Computed values

r2SCAN meta-GGA predicts that a La–La defect pair (La_Zr–La_Zr) in tetragonal ZrSiO₄ (zirconium silicate) in No. 141 has a (0/2−) CTL above the VBM of 0.29 eV.
HSE06 hybrid DFT gives interstitial H (Hᵢ) in monoclinic BiSe₂ (bismuth diselenide) in No. 12 a (+/−) CTL above the VBM of 0.68 eV and a (+/−) CTL below the CBM of 0.11 eV.